Compound  Space group  Case  Functional  Remark  Result
rutile magnesium fluoride  -  point defect Bᵢ  HSE  -  B–F nearest-neighbour bond length for charge +3 1.38 angstrom; B–F nearest-neighbour bond length for charge +1 1.49 angstrom; B–F nearest-neighbour bond length for charge 0 1.35 angstrom; B–F nearest-neighbour bond length for charge -1 1.45 angstrom
calcium fluoride  Fm3̄m  point defect B_Ca  HSE  -  B–F nearest-neighbour bond length for charge +1 1.41 angstrom; magnitude of the B displacement from its lattice site for defect charge +1 0.02 angstrom; B–F nearest-neighbour bond length for charge -1 1.29 angstrom; magnitude of the B displacement from its lattice site for defect charge -1 1.29 angstrom; B–F nearest-neighbour bond length for charge -2 1.30 angstrom; magnitude of the B displacement from its lattice site for defect charge -2 1.49 angstrom
α-AlF3  R-3c  B on F's site  DD-RSH-CAM  this charge state isn't settled  B–F nearest-neighbour bond length for charge +4 1.36 angstrom; magnitude of the B displacement from its lattice site for defect charge +4 1.97 angstrom; B–F nearest-neighbour bond length for charge +2 1.32 angstrom; magnitude of the B displacement from its lattice site for defect charge +2 1.32 angstrom; B–F nearest-neighbour bond length for charge +1 1.35 angstrom; magnitude of the B displacement from its lattice site for defect charge +1 0.94 angstrom